DFT results

amorphous SiO₂ with a free OH coverage of 1.4 per nm², ligand transfer O* + COF2 → O-COF* + F*, which hands F to a top Si atom (originally bonded to 4 O), cell area 1.45 nm²; ωB97M-V//r2SCAN+rVV10 (remark: not checked against measurements; one patch of a glass that a learned potential made; the site is in a strained three-membered ring; the surface is metastable, as it has a lower form); Ea from the adsorbed state 1.38 eV; energy of the transition state relative to the isolated reactants 1.02 eV; reverse barrier 3.24 eV; overall activation energy, taken as the largest climb from any state to a later one 1.38 eV
Cl/β-Si₃N₄(0001) (reconstructed, no other adsorbates, Cl coverage 2.7 nm⁻²), cell area 1.50 nm²; r2SCAN+rVV10 (remark: a rebuilt layer, which a real surface needn't reach); HOMO level of the slab's upper half relative to vacuum -5.52 eV; vacuum-referenced CBM projected on the upper half of the slab -3.90 eV
clean Ru(0001), band of the in-plane vibration of H bonded to three Ru (2 modes per cell) at the reacting site after the step Me* → CH2* + H* (earlier: Me is adsorbed alone), simulation cell of 1.0 nm²; r2SCAN+rVV10 (remark: such values missed their lab check in r2SCAN+rVV10; the product may have lower forms); harmonic vibrational frequency of the band's lowest mode 731 1/cm; harmonic wavenumber of the highest mode in the band 763 1/cm
AlV₂C in P6₃/mmc, chlorine trapped by the aluminum vacancy; r2SCAN+rVV10 on rescaled r2SCAN geometries (remark: not checked against measurements); log10 of the vacancy concentration per host atom required to trap 50% of the Cl at 100 °C -53.1; log10 of the vacancy concentration per host atom required to trap 50% of the Cl at 400 °C -29.9; log10 of the vacancy concentration per host atom required to trap 50% of the Cl at 800 °C -19.2
amorphous indium gallium zinc oxide with an atomic ratio of In:Ga:Zn = 5:1:6, Zn atom (bonded to 4 O; 3.80 Å from the defect) at interstitial H (charge -1; as a hydroxyl; nearest metals Zn at 2.4 Å, In at 2.4 Å, Zn at 2.4 Å, In at 2.5 Å and Zn at 2.9 Å); HSE06 on r2SCAN geometries (remark: such values missed their lab check; a learned potential made the glass; the structure isn't a minimum in HSE06; it may ionize in a larger cell; metals trap two of the electrons, and in HSE06 such forms are almost never as stable as charge +1); C_Q (e²qQ/h) of ⁶⁷Zn -23.5 MHz
amorphous indium gallium zinc oxide with an atomic ratio of In:Ga:Zn = 2:3:1, O atom (neighbours Zn at 1.98 Å (which has 5 O), In at 2.14 Å (6 O), In at 2.22 Å (4 O), In at 2.35 Å (6 O); 3.53 Å from the defect) at an O vacancy (charge 0; the missing O was bonded to 1 In, 1 Ga and 1 Zn; nearest metals In at 1.8 Å, Ga at 2.0 Å, Zn at 2.2 Å, In at 3.3 Å and In at 3.5 Å); LAK with a full core hole on r2SCAN geometries (remark: such values missed their lab check; a learned potential made the glass; includes a lasting rearrangement of the glass); shift in the O K-edge absorption threshold with respect to the same atom without the defect -0.20 eV; centre-of-gravity shift of the O K-edge absorption spectrum with respect to the same atom in the defect-free cell 0.22 eV
bcc W symmetric tilt Σ9 (114)/[11̄0] GB with N solute, one segregated atom for every 0.85 nm² of boundary; DFT (PBEsol) (remark: the same calculation in r2SCAN missed its lab check); energy change on moving the solute from an interstitial site in bulk W to the most stable segregation site -2.53 eV
the reaction Al(acac)I2* → AlI2* + acac* on Al/Cu-terminated η2-CuAl(001) (axes b < c < a), acac: acetylacetonate; harmonic transition-state theory on RPBE//rev-vdW-DF2; log10 of the forward rate constant in s⁻¹ at 200 °C 11.8; log10 of the forward rate constant in s⁻¹ at 300 °C 12.4; log10 of the forward rate constant in s⁻¹ at 400 °C 12.9; log10(k_rev/s⁻¹) at 300 °C, per site at unit coverages 9.7; log₁₀ of the surface reaction probability per collision from the gas phase at 300 °C -4.4
amorphous indium gallium zinc oxide with an atomic ratio of In:Ga:Zn = 1:2:1, Ga atom (bonded to 5 O; 3.12 Å from the defect) at interstitial H (charge +1; as a hydroxyl; nearest metals Ga at 2.5 Å, In at 2.7 Å, In at 3.0 Å, Zn at 3.0 Å and Ga at 3.1 Å); DFT (r2SCAN) (remark: such values missed their lab check; a learned potential made the glass); ⁷¹Ga NMR quadrupolar coupling parameter C_Q -10.8 MHz; ηQ 0.79
ZnGaInO₄ in P2/m, N_{O}-Mg_{Zn} pair, with an ordered cation distribution, O site with local environment 2 Ga + 2 Zn, mean neighbour distance 1.99 Å, net spin moment 1 μB when the charge is +2 and 0 μB when it is +1, in a metastable geometry when it is +1; HISS (remark: one charge is never the lowest (negative U); the pair isn't bound at some charges; such barriers missed their lab check, and real ones can be far lower); classical activation energy for electron capture at charge +2, from the CC diagram 0.05 eV; Marcus barrier for electron capture in charge state +2 0.05 eV; classical hole capture barrier at charge +1 from the configuration coordinate diagram 0.09 eV; non-radiative hole-capture barrier by Marcus theory, starting from charge state +1 0.07 eV
amorphous indium gallium zinc oxide with an atomic ratio of In:Ga:Zn = 1:4:1, Ga atom (with a share of the trapped electrons; neighbours O at 1.86, 1.86 and 1.95 Å; nearest metal In at 2.59 Å; 3.9 Å from the defect) at interstitial H (charge -1; as a hydroxyl; nearest metals Ga at 2.5 Å, Zn at 2.5 Å, Ga at 2.5 Å, Ga at 2.5 Å and Ga at 2.7 Å); HSE06 ΔSCF on r2SCAN geometries (remark: not checked against measurements; a learned potential made the glass; metals trap two of the electrons, and in HSE06 such forms are almost never as stable as charge +1; includes a lasting rearrangement of the glass; without the cell's charged background, about 0.2 eV higher per unit of positive charge); Ga 2p chemical shift in binding energy, referenced to the average of all Ga sites in the defect-free film -0.25 eV
WSe₂ monolayer, one impact of a neutral 5 eV H atom, normal incidence, on a line 0.51 Å from Se at the top and 1.48 Å from W 1.7 Å below the top, slab at 0 K, depth measured down from the highest host atom, negative above it; r2SCAN molecular dynamics (remark: one trajectory, not a mean); rise in potential energy 71.1 fs into the simulation 0.04 eV
an extra Ag atom in amorphous SiO2 with one OH group to six Si, charge 0, mean over cells; DD-PBE0 on r2SCAN geometries (remark: not checked against measurements; the glass is a bond-switching model; a lower path may be missing); migration barrier over 10 Å from the lowest-energy site 1.12 eV
rutile-phase GeO₂ (space group P42/mnm) with 4.17% of the Ge atoms replaced by W (1.5×10²¹ cm⁻³), neutral dopant superlattice, lattice fixed at the undoped r2SCAN value, D2h site, without SOC; HSE06 on r2SCAN geometries (remark: not checked against measurements; another form is close in energy, and other methods may prefer it); W contribution to the conduction band minimum 0.6 %; CB edge exchange splitting (minority spin minus majority spin) 0.020 eV
bixbyite In₂O₃ in Ia3̄, Hg_{In}, indium site having 6 oxygen neighbours, mean distance 2.19 Å, excess of spin-up over spin-down worth 1 μB at charge 0 and 0 μB at charge -1; r2SCAN + one-dimensional multiphonon theory with HSE06 coupling (remark: the host also self-traps holes; from an extrapolated curve; other routes probably dominate; such values missed their lab check badly, and real capture can be far faster); direct NMP hole capture cross section, 300 K, charge state -1 7.8e-15 cm²
the aqueous equilibrium [Ru(NO3)(H2O)5]⁺ + NO3⁻ ⇌ [Ru(NO3)2(H2O)4] + H2O, ligand, in any protonation state: nitrate; ωB97M-V/C-PCM//B3LYP-D4 with no outer waters (remark: the same calculation in ωB97M-V/SMD missed its lab check); log₁₀ K_bind (25 °C) 3.1
amorphous indium gallium zinc oxide with an atomic ratio of In:Ga:Zn = 3:2:1, O atom (bonded to 1 In and 3 Ga; to 3 Ga without the defect; 2.56 Å from the defect) at interstitial H (charge -1; as a hydroxyl; nearest metals Ga at 2.5 Å, Ga at 2.6 Å, Ga at 2.6 Å, In at 2.8 Å and In at 2.8 Å); DFT (r2SCAN) (remark: such values missed their lab check; a learned potential made the glass; it may ionize in a larger cell; metals trap two of the electrons, and in HSE06 such forms are almost never as stable as charge +1; includes a lasting rearrangement of the glass); ¹⁷O C_Q -3.34 MHz; ηQ 0.80
GaSb (F-43m) with Be on 3.12% of the Ga sites (5.5×10²⁰ cm⁻³), periodic array of neutral dopants, at the undoped r2SCAN+rVV10 lattice, no spin-orbit coupling; TASK on r2SCAN geometries (remark: not checked against measurements); hole Fermi energy (Ev − EF) with the acceptors replaced by host atoms and their holes compensated by jellium 0.272 eV
amorphous InZnO_x (In/Zn = 1/5), Zn atom (bonded to 5 O; 2.33 Å from the defect) at interstitial H (charge +1; as a hydroxyl; nearest metals Zn at 2.2 Å, Zn at 2.3 Å, Zn at 2.5 Å, Zn at 2.8 Å and Zn at 2.9 Å); DFT (r2SCAN) (remark: not checked against measurements; a learned potential made the glass; without the cell's charged background, about 0.2 eV higher per unit of positive charge; with the core hole its sign may differ); initial-state contribution to the Zn 1s binding energy shift from the average over Zn atoms in the defect-free film 0.03 eV; initial-state Zn 1s core-level binding energy shift relative to the same atom in the defect-free structure 0.01 eV
reaction Ir(C2H4)2(acac)(g) + 2 N2H4(g) → Ir(s) + 3/2 C2H4(g) + 4 HCN(g) + 2 CO(g) + 13/2 H2(g), acac: acetylacetonate; r2SCAN+rVV10//rev-vdW-DF2 (remark: this method missed its lab check, putting depositions too far uphill); electronic reaction energy ΔEr 8.68 eV; reaction free energy at 200 °C with each gas at 1 bar -0.64 eV; reaction free energy at 300 °C with each gas at 1 bar -2.19 eV; reaction free energy at 400 °C with each gas at 1 bar -3.75 eV
clean monoclinic ZrO₂(1̄11) surface, reaction Zr* + 2 B(CH3)3(g) → [2 B in Zr's place, with 2 CH3 adsorbed]* + Zr(CH3)4(g) at a top Zr atom (originally bonded to 6 O), cell area 1.33 nm²; HSE06-D3(BJ)//r2SCAN+rVV10 (remark: not checked against measurements); ΔE_rxn of the conversion 3.54 eV
4H-SiC in P63mc, Os on Si's site, 4H polytype, charge +2, spin 1, on the quasi-cubic site of Si, about C3v symmetry, nucleus: C with 4 Si at 1.87 to 1.90 Å, 3.64 Å from the atom with the most spin, mean of 6 alike; r2SCAN on HSE06 geometries (remark: in a test radical the isotropic part was over 25% off the all-electron value); ¹³C Fermi contact term a 1.38 MHz; dipolar ¹³C hyperfine coupling constant T (A∥ = a_iso + 2T) 0.55 MHz
oxygen vacancy in amorphous indium–tungsten oxide (In:W atomic ratio 14:1), mean across sites; DD-PBE0 (remark: a learned potential made the glass; not checked against measurements; single trapped electrons weren't searched, and may be lower in hybrids; some of its traps are shallow in r2SCAN, and may ionise in a larger cell; leaves out sites that trap nothing; at some sites another trap is over 1 eV lower); (+2/0) level's depth below the conduction band minimum -0.35 eV; Ec − E(+2/0), both charge states taken after any downhill hop -0.47 eV; trap depth of ε(+2/0) below the CBM, no hop between the two charge states 0.04 eV
Al₃Os₂ in I4/mmm, freestanding [110]-oriented nanowire, 0.99 nm in diameter,, 25 atoms per unit cell, composition Al₁₅Os₁₀, T = 300 K, transport along the wire axis; PBEsol + non-self-consistent spin-orbit coupling on rescaled r2SCAN geometries (remark: not checked against measurements; partly reconstructed from the ideal cut; functionals differ widely on its moments); G_ball 3.82 G₀; specific ballistic conductance Gb/A 0.381 ×10¹⁵ S/m²; per-area ballistic conductance ratio (G/A)/(G/A)_bulk 0.687; bulk-normalized conductivity (CRTA, same τ as bulk) 0.312